Computed values

At the HSE06 (relaxed in HSE06) level, one added water molecule (whole or as two hydroxyls) in amorphous In-Ga-Zn oxide (In:Ga:Zn = 1:1:4) (at a site beside a void where it rests at charge 0 as two hydroxyls, with O bonded to Zn at 1.97 Å, Zn at 1.98 Å, Zn at 2.00 Å, and O bonded to Zn at 1.88 Å, Zn at 2.10 Å, Ga at 2.14 Å) (remark: a learned potential made the glass; not checked against measurements, and a related check on crystals missed; one site in one model; includes a lasting rearrangement of the glass; the glass itself moved as HSE06 relaxed it) shows an energy as two hydroxyls less that as the whole molecule of -0.29 eV.
At the RPBE//rev-vdW-DF2 level, the decomposition of chemisorbed or physisorbed Al(CH3)2Br to surface-bound Al(CH3)2 and Br on Al/Sc-terminated Al3Sc(111) (remark: this method puts whole depositions too far uphill) shows a reaction energy (each species adsorbed separately) of -0.17 eV.
According to r²SCAN-D4//PBE0-D3(BJ), the gas-phase reaction NH2Cl → NHCl + H (remark: not checked against measurements) has a bond dissociation enthalpy at 298 K of 360.7 kJ/mol.
According to r²SCAN ΔSCF on r²SCAN+rVV10 geometries, an S atom (bonded to H and C) of gaseous butanethiol (BuSH) (isolated molecule) has a core-level S 2p3/2 binding energy (from the vacuum level, calibrated to one measured line) of 169.04 eV, a core-level S 2p3/2 binding-energy shift (relative to S bonded to 2 H in gaseous H2S) of -1.16 eV, an initial-state part of the S 2p3/2 shift (relative to S bonded to 2 H in gaseous H2S) of -0.46 eV and a final-state (screening) part of the S 2p3/2 shift (relative to S bonded to 2 H in gaseous H2S) of -0.70 eV.
At the HSE06 on r²SCAN geometries level, an O atom (bonded to 4 Zn; 3.13 Å from the defect) at an O vacancy (charge +2; the missing O was bonded to 2 In and 2 Zn; nearest metals Zn at 2.3 Å, In at 2.6 Å, Zn at 2.8 Å, In at 2.8 Å and Ga at 3.1 Å) in amorphous In-Ga-Zn oxide (In:Ga:Zn = 5:1:3) (remark: such values missed their lab check; a learned potential made the glass; includes a lasting rearrangement of the glass) shows a quadrupole coupling C_Q of ¹⁷O of 1.91 MHz.
According to r²SCAN ΔSCF, a Zn atom (neighbours O at 1.93, 1.94, 1.96 and 2.33 Å; nearest metal Zn at 2.89 Å; 2.58 Å from the defect) at interstitial H (charge +1; as a hydroxyl; nearest metals Ga at 2.4 Å, Ga at 2.6 Å, Zn at 2.6 Å, Zn at 2.6 Å and Zn at 2.6 Å) in gallium zinc oxide (amorphous, 1 Ga per 1 Zn) (remark: not checked against measurements; a learned potential made the glass; includes a lasting rearrangement of the glass; without the cell's charged background, about 0.2 eV higher per unit of positive charge) has a core-level Zn 2p binding-energy shift (relative to its element's mean in the defect-free film) of 0.76 eV.
At the ωB97M-V/SMD//B3LYP-D4 with 12 explicit outer waters and a learned potential's vibrations level, the aqueous conversion of [Zr(HPO4)(H2PO4)(OH)(H2O)5] (dodecahedral, singlet, ligand bound by 2 phosphoryl O, protonated at phosphoryl O ×3) to [Zr(HPO4)(H2PO4)(OH)(H2O)4] (capped trigonal prismatic, singlet, ligand bound by 2 phosphoryl O, protonated at phosphoryl O ×3) (balanced by liquid water; ligand, in any protonation state: phosphate) (remark: not checked against measurements; unsure by about 10 kJ/mol) shows a standard Gibbs energy change at 25 °C of 1.0 kJ/mol.
According to ωB97X-D3(BJ), the transition state of the gas-phase oxidative addition RhCl(PF3)2 + SiH2Cl2 → Rh(SiH2Cl)Cl2(PF3)2 (singlet path) has a magnitude of the imaginary frequency of 93 cm-1 and a total Hirshfeld charge on the first reactant's atoms of 0.01 e.